Computed values

C4H12Br4FeAs (F-43m) (at 3 GPa) was studied in HSE06+D3, where its magnetic moment per atom equals 0.23 μ_B/atom.